Hf3NbO8 (Pmm2) / DFT (PBE) (remark: doubtful) / density of electronic states g(E) within roughly 0.4 eV on either side of the Fermi level 0.308 states/eV per atom
TaNb5N6 (#189), ε_biax = +1.6% in the (0001) plane, all other strains zero / DFT-LDA / density of electronic states g(E) within roughly 0.4 eV on either side of the Fermi level 0.228 states/eV per atom / total energy per atom referenced to zero strain 13.69 meV atom⁻¹ / average in-plane normal stress (+ tensile, − compressive) 12.97 GPa
Ba2CuWO6 (#139) / DFT (PBEsol) (remark: doubtful) / density of electronic states g(E) within roughly 0.4 eV on either side of the Fermi level 0.226 states/eV per atom / maximum atom-resolved spin moment 0.613 μ_B
Nb2W2Se7Te (#8) / r²SCAN+rVV10 (remark: doubtful) / density of electronic states g(E) within roughly 0.4 eV on either side of the Fermi level 0.429 states/eV per atom
Ba2Sr2Sn3Si5 (#8), biaxial ε_∥ = -3%, (001) plane / revTPSS / density of electronic states g(E) within roughly 0.4 eV on either side of the Fermi level 0.231 states/eV per atom
Hf2NbTiO8 (#111), biaxial ε_∥ = +0.75%, (001) plane / DFT-LDA (remark: doubtful) / density of electronic states g(E) within roughly 0.4 eV on either side of the Fermi level 0.375 states/eV per atom
WSiC2 (#6), +1% uniaxial deformation along [010] / DFT (PBE) / density of electronic states g(E) within roughly 0.4 eV on either side of the Fermi level 0.355 states/eV per atom / total energy per atom referenced to zero strain 0.960 meV atom⁻¹ / axial stress under uniaxial loading (tensile positive) 2.731 GPa
Ge2Si5C5 (Cm), +3.38% shear strain between [010] and [100] / rVV10 / density of electronic states g(E) within roughly 0.4 eV on either side of the Fermi level 0.140 states/eV per atom / total energy per atom referenced to zero strain 0.160 meV atom⁻¹ / shear stress 0.062 GPa
CrTiCN (#8) / DFT (PBEsol) / density of electronic states g(E) within roughly 0.4 eV on either side of the Fermi level 0.401 states/eV per atom / maximum atom-resolved spin moment 1.718 μ_B
CrMn3O8 (#12), +0.8% uniaxial deformation along [001] / optB88-vdW / density of electronic states g(E) within roughly 0.4 eV on either side of the Fermi level 0.316 states/eV per atom / spin polarization near E_F -36.62 % / maximum atom-resolved spin moment 2.471 μ_B
CoAgCuPd (#156), biaxial ε_∥ = +1.6%, (0001) plane / DFT (PBE) / density of electronic states g(E) within roughly 0.4 eV on either side of the Fermi level 0.793 states/eV per atom / spin polarization near E_F -59.99 % / maximum atom-resolved spin moment 1.846 μ_B
Si3C2Ge (#8), at 3 GPa / GFN1-xTB (tight binding) / density of electronic states g(E) within roughly 0.4 eV on either side of the Fermi level 0.197 states/eV per atom